Computed values

DFT-HSE06 gives BaSrScSbO6 [Cm] a computed band gap of 5.63 eV. DFT-r2SCAN gives In2Ga2As3Sb [Amm2] a cell volume per atom of 27.1 Å3/atom. PBEsol+D3(BJ) predicts that SrSn3O4 [P-62c] has a CBM effective mass of 0.68 m₀. PET-OMat-S (machine-learned potential) gives TiSi3C4 [P3m1] an elastic constant C44 of 57.97 GPa, a ν_VRH of 0.266, a longitudinal wave velocity of the polycrystalline aggregate of 9.905 km/s, a v_t (polycrystal) of 5.595 km/s and a θ_D^el of 828.2 K. DFT-r2SCAN gives Sr3WO6 [C2/m] a static ε_r of 28.3. SCAN+rVV10 gives Rb2PtP2 [Cmcm] a cell volume per atom of 28.1 Å3/atom. HSE06+D3(BJ) gives Ti2SnS2Se4 [P3m1] (on the lattice of Hf2SnS2Se4) a computed direct gap E_g,dir of 0.780 eV. DFT-PBEsol gives Ba4AsTe2I [I4/mmm] (remark: doubtful) an average electronic part of the relative permittivity of 7.130 and a polarization-averaged long-wavelength refractive index of 2.670. r2SCAN+rVV10 gives Ti3Fe2Zn [P4/mmm] an electronic density of states near the Fermi level (within about 0.4 eV) of 0.466 states/eV per atom. DFT-r2SCAN gives Rh2PdAl [I4/mmm] (with the lattice vectors of Rh2PdSn) (remark: doubtful) a phonon-limited basal-plane resistivity at 300 K of 98.84 μΩ cm, a c-axis electron-phonon resistivity at 300 K of 106.2 μΩ cm, a dimensionless electron–phonon coupling λ_el-ph of 1.274 and an electron mean free path at 300 K of 1.364 nm. SevenNet-0 (machine-learned potential) gives AlNi2In [P63/mmc] a formation energy per atom of -0.37 eV per atom. PET-OMAD-S (machine-learned potential) gives Ba2CaS3 [Immm] a formation energy per atom of -2.09 eV per atom.